Computed values

Compound, Case, Functional, Remark, "log10 of the site-normalised net rate (s⁻¹) at 150 °C, parallel reactions not considered", "log10 of the site-normalised net rate (s⁻¹) at 250 °C, parallel reactions not considered", "log10 of the site-normalised net rate (s⁻¹) at 350 °C, parallel reactions not considered"
bare TiN(100), "reaction Ru(cymene)(chd) → Ru(chd)* + cymene* (Ru(cymene)(chd) = (1,3-cyclohexadiene)(p-cymene)ruthenium) at a full inhibitor layer of acetic acid (bound by AcOH → C2H3O2* + ½ H2; 5.6 per nm²), less one molecule per cell,, 1.78 nm² cell, gas at 10 Pa", transition-state theory on r2SCAN+rVV10, "not checked against measurements; from a constrained structure, not a true saddle; the final products' energy is unknown; with estimated vibrations", -50.2, -41.1, -34.9